Simulation summary

| crystal | symmetry | case | functional | highest principal value of the elastic dipole tensor [eV] |
|---|---|---|---|---|
| hexagonal Ru | P6$_3$/mmc, no. 194 | hydrogen interstitial (H$_{\mathrm{i}}$), 96-atom host supercell | r2SCAN | 4.8 |
| tetragonal CuAl$_2$ | I4/mcm, no. 140 | oxygen interstitial (O$_{\mathrm{i}}$), θ-phase supercell with 96 lattice sites | r2SCAN | 5.5 |
| cubic Mo | Im-3m, no. 229 | nitrogen interstitial (N$_{\mathrm{i}}$), 108-atom host supercell | r2SCAN | 27.5 |